Calculated properties

O4PtTi in I41md, conduction-band electrons / r²SCAN + spin-orbit coupling (remark: The undoped crystal's own electrons and holes change the coefficient by 10 μV/K or more up to 10¹⁸ per cm³ at 900 K, and the second set's often at heavier doping and lower temperature too. Those values hang on the gap, and on giving electrons and holes the same relaxation time. r2SCAN usually makes a gap too narrow. HSE06 gives these bands a gap of 2.34 eV) / S at carrier concentration 1e+18 cm⁻³ and T = 300 K -560 μV K⁻¹ / S at carrier concentration 1e+19 cm⁻³ and T = 300 K -363 μV K⁻¹ / S at carrier concentration 1e+20 cm⁻³ and T = 300 K -179 μV K⁻¹ / S at carrier concentration 1e+21 cm⁻³ and T = 300 K -50 μV K⁻¹